Computed values

| Formula | Symmetry | Theory | Result |
|---|---|---|---|
| rhombohedral Li4Se8UY3 | R-3m | r²SCAN | convex hull distance ΔE_hull 12 meV/atom; cohesion energy 4.63 eV/atom; mass per unit volume 5.11 g cm⁻³; ΔHf (incl. SOC) -1.850 eV/atom |
| monoclinic GaMoO6Sr2 | P21/c | HSE06 | max. abs. magnetic moment per Mo atom (within atomic spheres) 0.51 Bohr magnetons |
| orthorhombic CuGaZn | Pnma | r²SCAN | electron occupation of the 4p subshell per gallium atom 2.9; occupied Ga 4p band centre relative to EF -3.35 eV |
| EuOsIrSi2 | I-4m2 | r²SCAN | average Bader volume of Eu 17.4 Å3; average Bader volume of Os 21.7 Å3; average Bader volume of Ir 22.0 Å3; average Bader volume of Si 12.6 Å3 |
| orthorhombic InPt2Y2 | Cmmm | r²SCAN | real part ε1 of the complex permittivity for 633 nm light -1.7; ε2 at 633 nm 15 |
| orthorhombic NiRh3Zn2 | Cmmm | r²SCAN | cell volume per atom 13.1 Å3/atom |
| monoclinic Se6Tl3U2Y | C2/m | r²SCAN+rVV10 | cell volume per atom 29.6 Å3/atom |
| orthorhombic F11LaPu2 | Ibam | r²SCAN+U | cell volume per atom 17.9 Å3/atom |
| trigonal Br3Cs3I6Sb2 | P-3m1 | r²SCAN+rVV10 | ⟨q_Bader⟩(Cs) 0.86 e; ⟨q_Bader⟩(Sb) 1.16 e; ⟨q_Bader⟩(I) -0.49 e; ⟨q_Bader⟩(Br) -0.65 e |
| La3Pt3Al8 | C2/m | r²SCAN | width of the hyperbolic frequency range 0.00 eV; mean imaginary part of the interband dielectric function from 800 to 2500 nm 39 |
| filled skutterudite Os4P12Y | - | r²SCAN | real part ε1 of the complex permittivity for 633 nm light 18; ε2 at 633 nm 15 |
| triclinic AuBr6MnTl2 | P1 | r²SCAN+U+rVV10 | n-type DOS effective mass 1.7 m_e; conduction band effective density of states Nc at 300 K 5.7e+19 cm⁻³; splitting between the lowest CB and the next like-spin CB 2.18 eV; exchange splitting between the conduction band minima of the two spin channels 2.09 eV; effective mass (holes) 1.5 m_e; effective hole mass for density of states calculations 1.9 m_e |